First-principles data

We ran PBE+D3(BJ) on the V_Hf^0 defect (next to 6 Se) in HfSSe in P-6m2, no. 187 (24-site supercell, all Δμ = 0 relative to the elemental phases) and found that its defect formation energy is 5.15 eV.